compound & symmetry & case & theory & remark & ⁶⁹Ga isotropic hyperfine coupling [MHz] & anisotropic part (A∥ − a_iso)/2 of the ⁶⁹Ga hyperfine interaction [MHz] \\
\hline
wurtzite gallium(III) nitride & P6₃mc & Fe_Ga–Hᵢ, charge +1, spin 5/2, about C3v symmetry, nucleus: Ga with 4 N at 1.93 to 2.08 Å, 4.29 Å from the atom with the most spin & PBEsol on HSE06 geometries & the isotropic part lacks core polarization & 17.4 & 2.56 \\